Relaxed structures from a DFT study of a single Ag adatom at a close-packed step of Pt(100)

They can include metastable forms and reference structures, such as a clean host or a free molecule. Learned potentials proposed many of the starting structures, and made any amorphous part.

A clean slab (Pt80), relaxed in r2SCAN+rVV10 with the first 40 atoms held:
80
Lattice="11.1036 0 0 1.3879 12.6448 0 0 0 23.7" pbc="T T F"
Pt 1.388 8.379 2
Pt 4.164 8.379 2
Pt 6.94 8.379 2
Pt 9.716 8.379 2
Pt 1.388 11.121 2.431
Pt 4.164 11.121 2.431
Pt 6.94 11.121 2.431
Pt 9.716 11.121 2.431
Pt 2.776 1.219 2.862
Pt 5.552 1.219 2.862
Pt 8.328 1.219 2.862
Pt 11.104 1.219 2.862
Pt 2.776 3.961 3.293
Pt 5.552 3.961 3.293
Pt 8.328 3.961 3.293
Pt 11.104 3.961 3.293
Pt 2.776 6.703 3.724
Pt 5.552 6.703 3.724
Pt 8.328 6.703 3.724
Pt 11.104 6.703 3.724
Pt 2.776 9.445 4.154
Pt 5.552 9.445 4.154
Pt 8.328 9.445 4.154
Pt 11.104 9.445 4.154
Pt 2.776 12.188 4.585
Pt 5.552 12.188 4.585
Pt 8.328 12.188 4.585
Pt 11.104 12.188 4.585
Pt 1.388 2.285 5.016
Pt 4.164 2.285 5.016
Pt 6.94 2.285 5.016
Pt 9.716 2.285 5.016
Pt 1.388 5.027 5.447
Pt 4.164 5.027 5.447
Pt 6.94 5.027 5.447
Pt 9.716 5.027 5.447
Pt 1.388 7.77 5.878
Pt 4.164 7.77 5.878
Pt 6.94 7.77 5.878
Pt 9.716 7.77 5.878
Pt 1.387 10.586 6.303
Pt 4.163 10.586 6.303
Pt 6.939 10.586 6.303
Pt 9.715 10.586 6.303
Pt 2.774 0.611 6.789
Pt 5.55 0.611 6.789
Pt 8.326 0.611 6.789
Pt 11.102 0.611 6.789
Pt 2.775 3.346 7.142
Pt 5.551 3.346 7.142
Pt 8.327 3.346 7.142
Pt 11.103 3.346 7.142
Pt 2.775 6.098 7.557
Pt 5.551 6.098 7.557
Pt 8.327 6.098 7.557
Pt 11.103 6.098 7.557
Pt 2.775 8.904 7.916
Pt 5.551 8.904 7.916
Pt 8.327 8.904 7.916
Pt 11.103 8.904 7.916
Pt 2.774 11.777 8.639
Pt 5.55 11.777 8.639
Pt 8.326 11.777 8.639
Pt 11.102 11.777 8.639
Pt 1.385 1.782 8.909
Pt 4.161 1.782 8.909
Pt 6.937 1.782 8.909
Pt 9.713 1.782 8.909
Pt 1.386 4.463 9.248
Pt 4.162 4.463 9.248
Pt 6.938 4.463 9.248
Pt 9.714 4.463 9.248
Pt 1.386 7.208 9.614
Pt 4.162 7.208 9.614
Pt 6.938 7.208 9.614
Pt 9.714 7.208 9.614
Pt 1.385 9.907 9.973
Pt 4.161 9.907 9.973
Pt 6.937 9.907 9.973
Pt 9.713 9.907 9.973

A clean slab (Pt80), relaxed in PBEsol with the first 40 atoms held:
80
Lattice="11.0829 0 0 1.3854 12.6213 0 0 0 23.6559" pbc="T T F"
Pt 1.385 8.364 1.996
Pt 4.156 8.364 1.996
Pt 6.927 8.364 1.996
Pt 9.697 8.364 1.996
Pt 1.385 11.101 2.426
Pt 4.156 11.101 2.426
Pt 6.927 11.101 2.426
Pt 9.697 11.101 2.426
Pt 2.771 1.216 2.857
Pt 5.542 1.216 2.857
Pt 8.312 1.216 2.857
Pt 11.083 1.216 2.857
Pt 2.771 3.954 3.287
Pt 5.542 3.954 3.287
Pt 8.312 3.954 3.287
Pt 11.083 3.954 3.287
Pt 2.771 6.691 3.717
Pt 5.542 6.691 3.717
Pt 8.312 6.691 3.717
Pt 11.083 6.691 3.717
Pt 2.771 9.428 4.147
Pt 5.542 9.428 4.147
Pt 8.312 9.428 4.147
Pt 11.083 9.428 4.147
Pt 2.771 12.165 4.577
Pt 5.541 12.165 4.577
Pt 8.312 12.165 4.577
Pt 11.083 12.165 4.577
Pt 1.385 2.281 5.007
Pt 4.156 2.281 5.007
Pt 6.927 2.281 5.007
Pt 9.697 2.281 5.007
Pt 1.385 5.018 5.437
Pt 4.156 5.018 5.437
Pt 6.927 5.018 5.437
Pt 9.697 5.018 5.437
Pt 1.385 7.755 5.867
Pt 4.156 7.755 5.867
Pt 6.927 7.755 5.867
Pt 9.697 7.755 5.867
Pt 1.385 10.553 6.295
Pt 4.155 10.553 6.295
Pt 6.926 10.553 6.295
Pt 9.697 10.553 6.295
Pt 2.769 0.606 6.766
Pt 5.54 0.606 6.766
Pt 8.311 0.606 6.766
Pt 11.082 0.606 6.766
Pt 2.77 3.34 7.129
Pt 5.541 3.34 7.129
Pt 8.311 3.34 7.129
Pt 11.082 3.34 7.129
Pt 2.77 6.081 7.546
Pt 5.541 6.081 7.546
Pt 8.312 6.081 7.546
Pt 11.082 6.081 7.546
Pt 2.77 8.87 7.912
Pt 5.541 8.87 7.912
Pt 8.311 8.87 7.912
Pt 11.082 8.87 7.912
Pt 2.769 11.726 8.596
Pt 5.54 11.726 8.596
Pt 8.311 11.726 8.596
Pt 11.082 11.726 8.596
Pt 1.383 1.761 8.869
Pt 4.154 1.761 8.869
Pt 6.925 1.761 8.869
Pt 9.695 1.761 8.869
Pt 1.384 4.444 9.227
Pt 4.155 4.444 9.227
Pt 6.925 4.444 9.227
Pt 9.696 4.444 9.227
Pt 1.384 7.181 9.6
Pt 4.154 7.181 9.6
Pt 6.925 7.181 9.6
Pt 9.696 7.181 9.6
Pt 1.383 9.877 9.957
Pt 4.154 9.877 9.957
Pt 6.925 9.877 9.957
Pt 9.696 9.877 9.957

A clean slab (Pt80), relaxed in RPBE with the first 40 atoms held:
80
Lattice="11.2939 0 0 1.4117 12.8615 0 0 0 24.1062" pbc="T T F"
Pt 1.412 8.523 2.034
Pt 4.235 8.523 2.034
Pt 7.059 8.523 2.034
Pt 9.882 8.523 2.034
Pt 1.412 11.312 2.473
Pt 4.235 11.312 2.473
Pt 7.059 11.312 2.473
Pt 9.882 11.312 2.473
Pt 2.824 1.24 2.911
Pt 5.647 1.24 2.911
Pt 8.47 1.24 2.911
Pt 11.294 1.24 2.911
Pt 2.824 4.029 3.349
Pt 5.647 4.029 3.349
Pt 8.47 4.029 3.349
Pt 11.294 4.029 3.349
Pt 2.824 6.818 3.787
Pt 5.647 6.818 3.787
Pt 8.47 6.818 3.787
Pt 11.294 6.818 3.787
Pt 2.824 9.607 4.226
Pt 5.647 9.607 4.226
Pt 8.47 9.607 4.226
Pt 11.294 9.607 4.226
Pt 2.824 12.397 4.664
Pt 5.647 12.397 4.664
Pt 8.47 12.397 4.664
Pt 11.294 12.397 4.664
Pt 1.412 2.324 5.102
Pt 4.235 2.324 5.102
Pt 7.059 2.324 5.102
Pt 9.882 2.324 5.102
Pt 1.412 5.114 5.541
Pt 4.235 5.114 5.541
Pt 7.059 5.114 5.541
Pt 9.882 5.114 5.541
Pt 1.412 7.903 5.979
Pt 4.235 7.903 5.979
Pt 7.059 7.903 5.979
Pt 9.882 7.903 5.979
Pt 1.411 10.759 6.409
Pt 4.235 10.759 6.409
Pt 7.058 10.759 6.409
Pt 9.882 10.759 6.409
Pt 2.822 0.616 6.899
Pt 5.646 0.616 6.899
Pt 8.469 0.616 6.899
Pt 11.293 0.616 6.899
Pt 2.823 3.404 7.261
Pt 5.646 3.404 7.261
Pt 8.47 3.404 7.261
Pt 11.293 3.404 7.261
Pt 2.823 6.2 7.687
Pt 5.647 6.2 7.687
Pt 8.47 6.2 7.687
Pt 11.293 6.2 7.687
Pt 2.823 9.05 8.056
Pt 5.646 9.05 8.056
Pt 8.47 9.05 8.056
Pt 11.293 9.05 8.056
Pt 2.822 11.966 8.773
Pt 5.646 11.966 8.773
Pt 8.469 11.966 8.773
Pt 11.293 11.966 8.773
Pt 1.41 1.804 9.045
Pt 4.233 1.804 9.045
Pt 7.057 1.804 9.045
Pt 9.88 1.804 9.045
Pt 1.41 4.533 9.402
Pt 4.234 4.533 9.402
Pt 7.057 4.533 9.402
Pt 9.881 4.533 9.402
Pt 1.41 7.326 9.779
Pt 4.234 7.326 9.779
Pt 7.057 7.326 9.779
Pt 9.881 7.326 9.779
Pt 1.41 10.075 10.146
Pt 4.233 10.075 10.146
Pt 7.057 10.075 10.146
Pt 9.88 10.075 10.146
